First-principles data

Q: What does GGA-PBEsol give for a vanadium atom occupying a Cr lattice site (site 2 of 2) in rhombohedral AlCr$_2$C (#160) (sublattice concentration 1/14)?
A: The DOS within ~0.4 eV of E$_F$ is 0.840 states/eV per atom.

Task: estimate the r²SCAN result for a Ge atom occupying an Al lattice site (site 2 of 2) in tetragonal Al$_4$Cu$_{15}$Ag (#123) (x_Ge = 25%) (remark: doubtful: the k-mesh, or the interpolation on it, may be too coarse).
Answer: cell parameter a 3.682 Å and c-axis lattice parameter 18.15 Å

Q: What does r²SCAN give for InAl5Sb2As4 (Pm)?
A: The mean atomic volume is 25.9 Å³/atom.

Task: estimate the r²SCAN result for a P atom occupying an O lattice site (site 1 of 2) in tetragonal ZnCdLa$_2$As$_2$O$_2$ (#115) (sublattice concentration 1/16).
Answer: cell parameter a 4.191 Å, c-axis lattice parameter 9.292 Å, average distance from the impurity site to the 4 nearest atoms 2.654 Å and volume change per atom 2.144 %

Task: estimate the r²SCAN result for Rb2AsOF5 (I4mm).
Answer: mean atomic volume 17.3 Å³/atom

Task: estimate the GGA-PBEsol result for monoclinic Ta$_2$TiSi$_2$Ge$_4$ (#5).
Answer: DOS within ~0.4 eV of E$_F$ 0.291 states/eV per atom and excess enthalpy over a mechanical mixture of C222 TiTa$_2$Ge$_6$ and C222 TiTa$_2$Si$_6$ 14.73 meV per atom

Task: estimate the r²SCAN result for a neutral missing Rb atom (12-fold site) in cubic CoRb$_3$H$_6$ (#225) (40-atom cell, chemical potentials of the pure elements) (remark: doubtful: it includes the strain energy of another functional's geometry).
Answer: E$_f$ 2.20 eV

Q: What does r2SCAN+rVV10 give for a (100) slab of orthorhombic AlNi$_3$ (#59) (6.1-Å-thick slab)?
A: The surface formation energy is 2.38 J m⁻².

Task: estimate the HSE result for a (100) slab of orthorhombic Ga$_2$Pd$_2$Ba$_3$ (#71) (6.5-Å-thick slab).
Answer: work function Φ 2.58 eV

Q: What does GGA-PBEsol give for a Fe atom occupying an In lattice site (site 1 of 3) in triclinic In$_3$BAs$_2$Sb$_2$ (#1) (sublattice concentration 1/12) (remark: doubtful: the moment doesn't fit the electron count, so bands are partly filled on this k-mesh)?
A: The total spin moment per cell is 3.442 μB and the maximum spin magnetic moment on a single atom is 2.649 μB.

Task: estimate the GGA-PBEsol result for a neutral Bi vacancy (7-fold site) in MnBi2S4 (C2/m) (28-atom cell) (remark: not the ground state).
Answer: total spin moment per cell 17 μB and maximum spin magnetic moment on a single atom 4.023 μB

Q: What does r2SCAN+D3(BJ)-ATM give for a Bi atom occupying a Mg lattice site in rhombohedral TiMgF$_6$ (#148) (sublattice concentration 1/4)?
A: The total spin moment per cell is 1 μB and the maximum spin magnetic moment on a single atom is 0.269 μB.

Task: estimate the WC result for a (010) slab of monoclinic GaAuAg$_2$F$_6$ (#12) (4.3-Å-thick slab).
Answer: electron affinity (EA) 4.40 eV

Q: What does r²SCAN give for a Ge atom occupying a Fe lattice site in tetragonal NiPt$_2$Fe (#123) (sublattice concentration 1/8)?
A: The substitution energy E$_{sub}$ is 0.11 eV.

Task: estimate the HSE06+D3(BJ) result for Bi3Sb9Se10Cl2Te6 (P1) (far pair).
Answer: theoretical max. energy gap near E$_F$ 0.570 eV and theoretical electronic gap between occupied and empty levels 0.000 eV

Task: estimate the PET-OMat-S (machine-learned potential) result for As substituting for S (next to 1 Cu, 1 Hf and 2 Sc) in ScCuHfS4 (Imma) (1 in 16).
Answer: substitution energy E$_{sub}$ 2.50 eV

Q: What does r2SCAN+SOC give for the (101) surface of bct Sn (I4/mmm) (7.7 Å film) (remark: doubtful)?
A: The DOS within ~0.2 eV of E$_F$ is 0.458 states/eV per atom.

Q: What does r2SCAN+D3(BJ)-ATM give for an Ir atom occupying a Mg lattice site in orthorhombic Cu$_2$MgO$_3$ (#59) (sublattice concentration 1/8)?
A: The spin polarization near the Fermi level is -7.47 % and the maximum spin magnetic moment on a single atom is 0.563 μB.

Q: What does r²SCAN give for hexagonal Cu$_6$Ba$_2$P$_3$ (#189)?
A: The formation energy from the elements is -0.53 eV/atom.

Q: What does GGA-PBEsol give for tetragonal Al$_4$NiCo$_2$Ru (#123)?
A: The magnetization M is 0.01 Bohr magnetons per atom.

Q: What does r²SCAN give for a (010) slab of monoclinic BaCs$_2$I$_4$ (#12) (10.1-Å-thick slab)?
A: The electron affinity (EA) is 1.76 eV.

Task: estimate the optB86b-vdW result for Ti2Pt2S3Se5 (Pm) (remark: doubtful: it includes the strain energy of another functional's geometry).
Answer: formation energy from the elements -0.82 eV/atom

Q: What does HSE12 give for Zr3Rh2PdAl3 (P31m)?
A: The DOS within ~0.4 eV of E$_F$ is 0.330 states/eV per atom.

Q: What does GGA-PBEsol give for a neutral In vacancy (site 1 of 2) in AgCuIn4 (Cccm) (36-atom cell, from the pure elements)?
A: The E$_f$ is 0.85 eV.

Task: estimate the r2SCAN+SOC result for rhombohedral WTa$_3$C$_3$ (#160) (remark: doubtful: it includes the strain energy of another functional's geometry).
Answer: formation energy from the elements -0.45 eV/atom

Task: estimate the LDA result for a Te atom occupying a S lattice site (site 4 of 4) in monoclinic ZnHg$_2$S$_2$Se (#8) (sublattice concentration 1/12) (remark: doubtful: it includes the strain energy of another functional's geometry).
Answer: substitution energy E$_{sub}$ 0.75 eV

Q: What does evGW0@r2SCAN give for a Hf atom occupying a Ba lattice site in rhombohedral TaLaBa$_2$O$_6$ (#148) (x_Hf = 25%)?
A: The theoretical max. energy gap near E$_F$ is 3.374 eV and the theoretical electronic gap between occupied and empty levels is 1.448 eV.

Task: estimate the SevenNet-l3i5 (machine-learned potential) result for a Ga atom occupying a B lattice site in tetragonal CrTa$_2$B$_2$ (#127) (sublattice concentration 1/12).
Answer: substitution energy E$_{sub}$ 3.08 eV

Q: What does HSE12s give for a (010) slab of monoclinic FeTi$_5$N$_6$ (#12) (8.9-Å-thick slab) (remark: not the ground state)?
A: The maximum spin magnetic moment on a single atom is 3.657 μB.

Q: What does r²SCAN give for a neutral Zn vacancy in MgCdZnO3 (P-4m2) (48-atom cell)?
A: The total spin moment per cell is 2 μB and the maximum spin magnetic moment on a single atom is 0.430 μB.

Q: What does HSE03 give for the (100) surface of In4GaP5 (I-4) (9.1 Å film)?
A: The theoretical direct band gap is 1.602 eV.
When bulk Ga0.2In0.8P (alloy, F-43m) is measured, the band gap is 1.54 eV (single crystal, 300 K, direct, absorption).

Task: estimate the BEEF-vdW result for a neutral As antisite on the N site (next to 3 Ga and 1 In) in monoclinic Ga$_3$InN$_2$As$_2$ (#6) (simulation box of 32 atoms).
Answer: DOS within ~0.4 eV of E$_F$ 0.082 states/eV per atom